First-principles data

At the PBEsol level, the band of the bend of SiH bonded to four Si (2 modes per cell) at the reacting site after the step BH3(g) → BH2* + H* (at an adatom and the nearest rest atom (bare Si and bare Si)) on clean Si(111)-2×2 with adatoms (1.5 nm² cell) (remark: the product may have lower forms) shows a harmonic freq. (intensity-weighted avg.) of 540 1/cm.
According to rev-vdW-DF2, the band of the rock of CH3 bonded to N (mixed with the N-C stretch of CH2 bonded to C and N; rock of CH3 bonded to C; the higher in wavenumber of 2 such; 2 modes per cell) at the reacting site after the step O-H* + Hf(NEtMe)4 → O-Hf(NEtMe)3* + HNEtMe on amorphous SiO2 with 4.1 OH per nm² (1.5 nm² cell) (remark: such values missed their lab check in r2SCAN+rVV10; one small patch, and a learned potential made the glass; the product may have lower forms) has a harmonic freq. (intensity-weighted avg.) of 1198 1/cm.
At the ωB97X-D3(BJ) level, gaseous WI3⁻ (quintet, anion of: tungsten triiodide) shows a harmonic vibrational wavenumber (mode 1 of 6, in increasing order) of 21 1/cm, a harmonic vibrational wavenumber (mode 2 of 6, in increasing order) of 47 1/cm, a harmonic vibrational wavenumber (mode 3 of 6, in increasing order) of 52 1/cm, a harmonic vibrational wavenumber (mode 4 of 6, in increasing order) of 154 1/cm, a harmonic vibrational wavenumber (mode 5 of 6, in increasing order) of 200 1/cm and a harmonic vibrational wavenumber (mode 6 of 6, in increasing order) of 212 1/cm.
At the r²SCAN+rVV10 level, the band of the Hf-O stretch of OH bonded to Hf (mixed with the torsion of OH bonded to Hf; one mode per cell) at the reacting site before the step OH* + CF3COOH → O2CCF3* + H2O on hydroxylated m-HfO2(-111) with 2.3 terminal and 2.3 bridging OH groups per nm² (1.3 nm² surface cell) (remark: such values missed their lab check in r2SCAN+rVV10) shows a harmonic vibrational frequency of 536 1/cm.
According to PBEsol, the band of the rock of CH3 bonded to N (the 3rd highest in wavenumber of 4 such; one mode per cell) at the reacting site after the step N-H* + SiMe3(NMe2) → N-SiMe2(NMe2)* + CH4 on β-Si3N4(0001) surface terminated with 6.0 NH2 and 6.0 NH per nm² (1.5 nm² surface cell) (remark: such values missed their lab check in r2SCAN+rVV10; the product may have lower forms) has a harmonic vibrational frequency of 1075 1/cm.
At the HSE06 at r²SCAN's lattice level, the vacancy–H complex (V_O–H_i) in zircon-type hafnium(IV) silicate (charge +1, Cs symmetry, local vibrational mode: the 2nd highest of 2, a bend or wag of H across its bond to Si, in a phonon gap) (remark: its lab check passed, but had no case like this; the H fills the vacancy) shows a harmonic frequency of 780 1/cm.
According to r2SCAN, C on Al's site next to C on O's site in α-Al2O3 (space group R-3c) (charge +3, C1 symmetry, local vibrational mode: the highest of 4, shared by the defect's C and C) (remark: its lab check passed, but had no case like this; the structure may be metastable in r2SCAN) has a harmonic frequency of 1311 1/cm and a wavenumber ν̃ in the harmonic approximation with both defect C atoms labelled with C-13 instead of C-12 of 1264 1/cm.
According to RPBE at r²SCAN's lattice, Si on C's site next to vanadium (V, which isn't a vacancy) on Si's site in 4H-SiC (space group P63mc) (4H polytype, charge +2, Cs symmetry, local vibrational mode: the 2nd highest of 5, mostly of atoms other than the defect's Si, in a phonon gap) (remark: its lab check passed, but had no case like this) has a harmonic frequency of 696 1/cm.
According to PBEsol, the B–H complex (B_Ge–H_i) in germanium (at the measured lattice, charge 0, C3v symmetry, local vibrational mode: the 2nd highest of 4, 2-fold degenerate) has a harmonic vibrational frequency (64-site supercell, single k-point) of 595 1/cm.
At the ωB97X-D3(BJ) level, gaseous CFBr2 (name: dibromofluoromethyl radical) shows a harmonic vibrational wavenumber (mode 1 of 6, in increasing order) of 178 1/cm, a harmonic vibrational wavenumber (mode 2 of 6, in increasing order) of 319 1/cm, a harmonic vibrational wavenumber (mode 3 of 6, in increasing order) of 381 1/cm, a harmonic vibrational wavenumber (mode 4 of 6, in increasing order) of 490 1/cm, a harmonic vibrational wavenumber (mode 5 of 6, in increasing order) of 863 1/cm and a harmonic vibrational wavenumber (mode 6 of 6, in increasing order) of 1192 1/cm.